First-principles data

- Ho8Cr7O28(PO4) [#23]: r2SCAN+U (remark: 4f moments left out) largest atomic moment 0.80 μB, magnetisation 0.13 T, lead of parallel spins over the best other order 4 meV per magnetic atom
- Sr7Cu8GeO16 [#107]: r2SCAN+U energy of formation -1.82 eV per atom
- ZrSbSe [#12]: r2SCAN+rVV10 shear modulus 59 GPa, Young's modulus 146 GPa
- BiNiVO5(100) surface [#2]: r2SCAN+U ionization potential 5.87 eV
- ullmannite-type PdSbS: DFT-r2SCAN shear modulus 37 GPa, Young's modulus 98 GPa
- BaEuN2 [#12]: r2SCAN+rVV10 volume 21.4 Å³ per atom
- SiTeS [P21/c]: DFT-r2SCAN shear modulus 5 GPa, Young's modulus 12 GPa
- Ga5As3Te3 [#7]: derived from HSE06, and from the study of doping limits (r2SCAN, against HSE06's band edges) span between the two doping limits 0.91 eV
- vysotskite (PdS), neutral missing S atom (VS): DFT-r2SCAN change of the net moment by a vacancy 0.00 μB
- InAsO3 [#160]: r2SCAN+rVV10 net moment 0.00 μB per atom
- Ba2CoSi2O7(201) surface [#113]: DFT-r2SCAN (remark: perhaps lowered by a distortion) surface energy 0.86 J/m²
- NiRhP(101) surface [#129], non-spin-polarized: DFT-r2SCAN work function 4.73 eV